Calculated properties

| compound | space group | system | method | formation energy [eV] |
|---|---|---|---|---|
| triclinic HfNbTi2O8 | P1 | neutral V_Ti defect (site 2 of 2), 36-site supercell, all Δμ = 0 relative to the elemental phases | MACE-MPA-0 (machine-learned potential) | 6.5 |